Relaxed structures from a DFT study of CH3Cl adsorbed on Al-terminated NiAl(100)

They can include metastable forms and reference structures, such as a clean host or a free molecule. Learned potentials proposed many of the starting structures, and made any amorphous part.

A slab (Al48CClH3Ni36), relaxed in rev-vdW-DF2 with the first 48 atoms held:
89
Lattice="10.3862 0 0 -3.9947 9.5872 0 0 0 27.5" pbc="T T F"
Al 1.997 0.4 6
Al 5.992 1.198 6
Al -0.399 1.997 6
Al 3.595 2.796 6
Al 7.59 3.595 6
Al 1.198 4.394 6
Al 5.193 5.193 6
Al -1.198 5.992 6
Al 2.796 6.791 6
Al 6.791 7.59 6
Al 0.399 8.389 6
Al 4.394 9.188 6
Ni 0 0 7.44
Ni 3.995 0.799 7.44
Ni 7.989 1.598 7.44
Ni 1.598 2.397 7.44
Ni 5.593 3.196 7.44
Ni -0.799 3.995 7.44
Ni 3.196 4.794 7.44
Ni 7.19 5.593 7.44
Ni 0.799 6.392 7.44
Ni 4.794 7.19 7.44
Ni -1.598 7.989 7.44
Ni 2.397 8.788 7.44
Al 1.997 0.4 8.881
Al 5.992 1.198 8.881
Al -0.399 1.997 8.881
Al 3.595 2.796 8.881
Al 7.59 3.595 8.881
Al 1.198 4.394 8.881
Al 5.193 5.193 8.881
Al -1.198 5.992 8.881
Al 2.796 6.791 8.881
Al 6.791 7.59 8.881
Al 0.399 8.389 8.881
Al 4.394 9.188 8.881
Ni 0 0 10.321
Ni 3.995 0.799 10.321
Ni 7.989 1.598 10.321
Ni 1.598 2.397 10.321
Ni 5.593 3.196 10.321
Ni -0.799 3.995 10.321
Ni 3.196 4.794 10.321
Ni 7.19 5.593 10.321
Ni 0.799 6.392 10.321
Ni 4.794 7.19 10.321
Ni -1.598 7.989 10.321
Ni 2.397 8.788 10.321
Al 2.003 0.397 11.763
Al 5.993 1.186 11.776
Al -0.395 1.996 11.758
Al 3.594 2.811 11.775
Al 7.585 3.599 11.758
Al 1.203 4.4 11.778
Al 5.187 5.197 11.786
Al -1.187 5.995 11.776
Al 2.794 6.793 11.773
Al 6.776 7.585 11.773
Al 0.404 8.385 11.783
Al 4.389 9.181 11.778
Ni 0.015 0.009 13.228
Ni 3.994 0.827 13.237
Ni 7.996 1.612 13.206
Ni 1.6 2.378 13.231
Ni 5.604 3.183 13.238
Ni -0.814 3.987 13.21
Ni 7.208 5.588 13.247
Ni -1.629 7.981 13.227
Ni 3.184 4.808 13.306
Ni 0.815 6.389 13.32
Ni 4.778 7.194 13.3
Ni 2.398 8.777 13.322
Al 1.998 0.397 14.626
Al 6.005 1.204 14.641
Al -0.403 2 14.618
Al 3.596 2.805 14.636
Al 7.601 3.585 14.622
Al 1.161 4.344 14.616
Al 5.226 5.17 14.629
Al -1.195 5.985 14.641
Al 2.802 6.792 14.623
Al 6.78 7.59 14.635
Al 0.344 8.419 14.601
Al 4.424 9.239 14.621
Cl 3.023 6.614 17.119
H 0.787 7.281 17.638
H 1.932 8.688 17.587
C 1.768 7.663 17.938
H 1.943 7.559 19.013

A slab (Al48CClH3Ni36), relaxed in rev-vdW-DF2 with the first 48 atoms held:
89
Lattice="10.3862 0 0 -3.9947 9.5872 0 0 0 27.5" pbc="T T F"
Al 1.997 0.4 6
Al 5.992 1.198 6
Al -0.399 1.997 6
Al 3.595 2.796 6
Al 7.59 3.595 6
Al 1.198 4.394 6
Al 5.193 5.193 6
Al -1.198 5.992 6
Al 2.796 6.791 6
Al 6.791 7.59 6
Al 0.399 8.389 6
Al 4.394 9.188 6
Ni 0 0 7.44
Ni 3.995 0.799 7.44
Ni 7.989 1.598 7.44
Ni 1.598 2.397 7.44
Ni 5.593 3.196 7.44
Ni -0.799 3.995 7.44
Ni 3.196 4.794 7.44
Ni 7.19 5.593 7.44
Ni 0.799 6.392 7.44
Ni 4.794 7.19 7.44
Ni -1.598 7.989 7.44
Ni 2.397 8.788 7.44
Al 1.997 0.4 8.881
Al 5.992 1.198 8.881
Al -0.399 1.997 8.881
Al 3.595 2.796 8.881
Al 7.59 3.595 8.881
Al 1.198 4.394 8.881
Al 5.193 5.193 8.881
Al -1.198 5.992 8.881
Al 2.796 6.791 8.881
Al 6.791 7.59 8.881
Al 0.399 8.389 8.881
Al 4.394 9.188 8.881
Ni 0 0 10.321
Ni 3.995 0.799 10.321
Ni 7.989 1.598 10.321
Ni 1.598 2.397 10.321
Ni 5.593 3.196 10.321
Ni -0.799 3.995 10.321
Ni 3.196 4.794 10.321
Ni 7.19 5.593 10.321
Ni 0.799 6.392 10.321
Ni 4.794 7.19 10.321
Ni -1.598 7.989 10.321
Ni 2.397 8.788 10.321
Al 1.993 0.403 11.784
Al 6.007 1.204 11.773
Al -0.397 1.996 11.773
Al 3.584 2.793 11.776
Al 7.596 3.591 11.786
Al 1.194 4.389 11.778
Al 5.198 5.189 11.758
Al -1.197 5.978 11.775
Al 2.792 6.791 11.758
Al 6.79 7.602 11.775
Al 0.394 8.391 11.763
Al 4.399 9.195 11.778
Ni 4.027 0.807 13.226
Ni 5.574 3.2 13.249
Ni 3.211 4.801 13.213
Ni 7.179 5.606 13.236
Ni 0.796 6.41 13.232
Ni 4.787 7.177 13.206
Ni -1.597 7.963 13.239
Ni 2.382 8.78 13.226
Ni 0 0.009 13.322
Ni 8.005 1.595 13.299
Ni 1.581 2.4 13.318
Ni -0.788 3.979 13.308
Al 2.054 0.371 14.602
Al 6.003 1.197 14.634
Al -0.404 1.994 14.623
Al 3.591 2.801 14.641
Al 7.556 3.619 14.627
Al 1.236 4.444 14.616
Al 5.183 5.204 14.623
Al -1.201 5.984 14.636
Al 2.8 6.789 14.618
Al 6.777 7.583 14.642
Al 0.4 8.392 14.626
Al 4.364 9.138 14.622
Cl -0.621 2.184 17.118
H 0.379 0.066 17.592
H 1.584 1.421 17.639
C 0.586 1.083 17.94
H 0.416 1.198 19.015

A slab (Al48CClH3Ni36), relaxed in rev-vdW-DF2 with the first 48 atoms held:
89
Lattice="10.3862 0 0 -3.9947 9.5872 0 0 0 27.5" pbc="T T F"
Al 1.997 0.4 6
Al 5.992 1.198 6
Al -0.399 1.997 6
Al 3.595 2.796 6
Al 7.59 3.595 6
Al 1.198 4.394 6
Al 5.193 5.193 6
Al -1.198 5.992 6
Al 2.796 6.791 6
Al 6.791 7.59 6
Al 0.399 8.389 6
Al 4.394 9.188 6
Ni 0 0 7.44
Ni 3.995 0.799 7.44
Ni 7.989 1.598 7.44
Ni 1.598 2.397 7.44
Ni 5.593 3.196 7.44
Ni -0.799 3.995 7.44
Ni 3.196 4.794 7.44
Ni 7.19 5.593 7.44
Ni 0.799 6.392 7.44
Ni 4.794 7.19 7.44
Ni -1.598 7.989 7.44
Ni 2.397 8.788 7.44
Al 1.997 0.4 8.881
Al 5.992 1.198 8.881
Al -0.399 1.997 8.881
Al 3.595 2.796 8.881
Al 7.59 3.595 8.881
Al 1.198 4.394 8.881
Al 5.193 5.193 8.881
Al -1.198 5.992 8.881
Al 2.796 6.791 8.881
Al 6.791 7.59 8.881
Al 0.399 8.389 8.881
Al 4.394 9.188 8.881
Ni 0 0 10.321
Ni 3.995 0.799 10.321
Ni 7.989 1.598 10.321
Ni 1.598 2.397 10.321
Ni 5.593 3.196 10.321
Ni -0.799 3.995 10.321
Ni 3.196 4.794 10.321
Ni 7.19 5.593 10.321
Ni 0.799 6.392 10.321
Ni 4.794 7.19 10.321
Ni -1.598 7.989 10.321
Ni 2.397 8.788 10.321
Al 1.993 0.393 11.778
Al 5.998 1.195 11.758
Al -0.399 1.982 11.774
Al 3.592 2.799 11.758
Al 7.589 3.607 11.776
Al 1.193 4.398 11.763
Al 5.197 5.199 11.778
Al -1.203 5.995 11.783
Al 2.81 6.796 11.774
Al 6.793 7.588 11.773
Al 0.388 8.386 11.776
Al 4.4 9.184 11.786
Ni 4.007 0.808 13.209
Ni 7.978 1.611 13.244
Ni 1.599 2.415 13.229
Ni 5.589 3.18 13.208
Ni -0.796 3.964 13.231
Ni 3.179 4.787 13.23
Ni 0.828 6.401 13.233
Ni 2.379 8.794 13.242
Ni 7.185 5.606 13.322
Ni 4.811 7.185 13.302
Ni -1.611 7.989 13.321
Ni -3.985 9.574 13.302
Al 2.033 0.448 14.619
Al 5.98 1.206 14.623
Al -0.397 1.988 14.635
Al 3.599 2.794 14.618
Al 7.58 3.593 14.641
Al 1.197 4.395 14.626
Al 5.162 5.14 14.619
Al -1.146 5.957 14.6
Al 2.805 6.794 14.635
Al 6.787 7.593 14.623
Al 0.398 8.4 14.642
Al 4.361 9.21 14.629
Cl 6.549 7.745 17.118
H 7.843 5.795 17.601
H -1.541 7.308 17.621
C -2.477 6.835 17.937
H -2.652 6.936 19.013

A slab (Al48CClH3Ni36), relaxed in rev-vdW-DF2 with the first 48 atoms held:
89
Lattice="10.3862 0 0 -3.9947 9.5872 0 0 0 27.5" pbc="T T F"
Al 1.997 0.4 6
Al 5.992 1.198 6
Al -0.399 1.997 6
Al 3.595 2.796 6
Al 7.59 3.595 6
Al 1.198 4.394 6
Al 5.193 5.193 6
Al -1.198 5.992 6
Al 2.796 6.791 6
Al 6.791 7.59 6
Al 0.399 8.389 6
Al 4.394 9.188 6
Ni 0 0 7.44
Ni 3.995 0.799 7.44
Ni 7.989 1.598 7.44
Ni 1.598 2.397 7.44
Ni 5.593 3.196 7.44
Ni -0.799 3.995 7.44
Ni 3.196 4.794 7.44
Ni 7.19 5.593 7.44
Ni 0.799 6.392 7.44
Ni 4.794 7.19 7.44
Ni -1.598 7.989 7.44
Ni 2.397 8.788 7.44
Al 1.997 0.4 8.881
Al 5.992 1.198 8.881
Al -0.399 1.997 8.881
Al 3.595 2.796 8.881
Al 7.59 3.595 8.881
Al 1.198 4.394 8.881
Al 5.193 5.193 8.881
Al -1.198 5.992 8.881
Al 2.796 6.791 8.881
Al 6.791 7.59 8.881
Al 0.399 8.389 8.881
Al 4.394 9.188 8.881
Ni 0 0 10.321
Ni 3.995 0.799 10.321
Ni 7.989 1.598 10.321
Ni 1.598 2.397 10.321
Ni 5.593 3.196 10.321
Ni -0.799 3.995 10.321
Ni 3.196 4.794 10.321
Ni 7.19 5.593 10.321
Ni 0.799 6.392 10.321
Ni 4.794 7.19 10.321
Ni -1.598 7.989 10.321
Ni 2.397 8.788 10.321
Al 2.003 0.396 11.758
Al 5.993 1.184 11.774
Al -0.403 2 11.758
Al 3.594 2.809 11.776
Al 7.585 3.599 11.763
Al 1.203 4.401 11.778
Al 5.188 5.196 11.783
Al -1.184 5.997 11.774
Al 2.799 6.789 11.773
Al 6.779 7.587 11.776
Al 0.405 8.385 11.786
Al 4.39 9.182 11.778
Ni 0.013 0.009 13.209
Ni 3.983 0.813 13.242
Ni 7.989 1.616 13.23
Ni 1.594 2.382 13.208
Ni 5.595 3.166 13.233
Ni -0.815 3.988 13.229
Ni 7.219 5.602 13.232
Ni -1.615 7.994 13.243
Ni 3.191 4.806 13.322
Ni 0.815 6.387 13.302
Ni 4.779 7.191 13.321
Ni 2.407 8.775 13.302
Al 1.985 0.408 14.622
Al 5.993 1.189 14.635
Al -0.395 1.995 14.618
Al 3.584 2.793 14.641
Al 7.589 3.596 14.626
Al 1.168 4.342 14.619
Al 5.246 5.159 14.601
Al -1.189 5.994 14.635
Al 2.792 6.794 14.623
Al 6.789 7.6 14.641
Al 0.366 8.411 14.629
Al 4.431 9.237 14.618
Cl 2.56 6.959 17.118
H 3.822 4.989 17.605
H 4.849 6.486 17.619
C 3.905 6.03 17.938
H 3.734 6.137 19.013

A slab (Al48CClH3Ni36), relaxed in rev-vdW-DF2 with the first 48 atoms held:
89
Lattice="10.3862 0 0 -3.9947 9.5872 0 0 0 27.5" pbc="T T F"
Al 1.997 0.4 6
Al 5.992 1.198 6
Al -0.399 1.997 6
Al 3.595 2.796 6
Al 7.59 3.595 6
Al 1.198 4.394 6
Al 5.193 5.193 6
Al -1.198 5.992 6
Al 2.796 6.791 6
Al 6.791 7.59 6
Al 0.399 8.389 6
Al 4.394 9.188 6
Ni 0 0 7.44
Ni 3.995 0.799 7.44
Ni 7.989 1.598 7.44
Ni 1.598 2.397 7.44
Ni 5.593 3.196 7.44
Ni -0.799 3.995 7.44
Ni 3.196 4.794 7.44
Ni 7.19 5.593 7.44
Ni 0.799 6.392 7.44
Ni 4.794 7.19 7.44
Ni -1.598 7.989 7.44
Ni 2.397 8.788 7.44
Al 1.997 0.4 8.881
Al 5.992 1.198 8.881
Al -0.399 1.997 8.881
Al 3.595 2.796 8.881
Al 7.59 3.595 8.881
Al 1.198 4.394 8.881
Al 5.193 5.193 8.881
Al -1.198 5.992 8.881
Al 2.796 6.791 8.881
Al 6.791 7.59 8.881
Al 0.399 8.389 8.881
Al 4.394 9.188 8.881
Ni 0 0 10.321
Ni 3.995 0.799 10.321
Ni 7.989 1.598 10.321
Ni 1.598 2.397 10.321
Ni 5.593 3.196 10.321
Ni -0.799 3.995 10.321
Ni 3.196 4.794 10.321
Ni 7.19 5.593 10.321
Ni 0.799 6.392 10.321
Ni 4.794 7.19 10.321
Ni -1.598 7.989 10.321
Ni 2.397 8.788 10.321
Al 2.003 0.396 11.786
Al 5.988 1.192 11.778
Al -0.394 1.994 11.758
Al 3.596 2.781 11.774
Al 7.587 3.598 11.758
Al 1.197 4.406 11.776
Al 5.188 5.197 11.763
Al -1.194 5.998 11.778
Al 2.791 6.794 11.783
Al 6.805 7.595 11.774
Al 0.402 8.387 11.773
Al 4.382 9.184 11.776
Ni 10.369 0.005 13.242
Ni 8.002 1.607 13.208
Ni 1.587 2.411 13.244
Ni 5.593 3.214 13.229
Ni -0.802 3.979 13.208
Ni 3.199 4.763 13.232
Ni 7.173 5.586 13.23
Ni 4.822 7.2 13.233
Ni 4.005 0.786 13.302
Ni 0.793 6.405 13.321
Ni -1.581 7.984 13.302
Ni 2.383 8.788 13.322
Al 1.964 0.421 14.629
Al 6.028 1.247 14.619
Al -0.412 2.005 14.622
Al 3.597 2.787 14.635
Al 7.594 3.593 14.618
Al 1.188 4.392 14.641
Al 5.191 5.194 14.626
Al -1.229 5.939 14.618
Al 2.849 6.755 14.601
Al 6.8 7.593 14.635
Al 0.396 8.392 14.623
Al 4.393 9.199 14.641
Cl 0.156 8.541 17.119
H 1.474 6.609 17.613
H 2.46 8.132 17.609
C 1.531 7.653 17.937
H 1.363 7.764 19.013
